Computed values

hexagonal NbB₂
functional: rev-vdW-DF2
density of states within about 0.2 eV of the Fermi level: 0.336 states/eV per atom
mean Fermi velocity: 8.338 10⁵ m/s

GaAlNSb (P3m1)
functional: DFT (PBE)
remark: doubtful
density of states within about 0.2 eV of the Fermi level: 0.295 states/eV per atom
mean Fermi velocity: 7.678 10⁵ m/s

NbMo4 (R-3m)
functional: DFT (PBE)
density of states within about 0.2 eV of the Fermi level: 0.862 states/eV per atom

BaCdSi₂ (Amm2, No. 38)
functional: DFT (PBEsol)
density of states within about 0.2 eV of the Fermi level: 0.442 states/eV per atom
mean Fermi velocity: 5.275 10⁵ m/s

In₂O (Pn3̄m, No. 224)
functional: PBE+SOC
density of states within about 0.2 eV of the Fermi level: 0.586 states/eV per atom

breithauptite (NiSb), (0001) plane strained biaxially by -0.75%
functional: DFT (PBE)
density of states within about 0.2 eV of the Fermi level: 0.538 states/eV per atom
mean Fermi velocity: 6.507 10⁵ m/s
energy relative to the unstrained cell: 1.050 meV/atom
mean in-plane stress, positive in tension: -1.514 GPa

AuInSn₃ (Cc, No. 9)
functional: DFT (r2SCAN)
density of states within about 0.2 eV of the Fermi level: 0.400 states/eV per atom

face-centered cubic Ir, at 10 gigapascals
functional: DFT (r2SCAN)
density of states within about 0.2 eV of the Fermi level: 0.856 states/eV per atom
mean Fermi velocity: 8.318 10⁵ m/s
melting point: 2825 K
expt.: Ir (Fm-3m) at ambient pressure: melting point 2450 °C (rounded to nearest 10 C)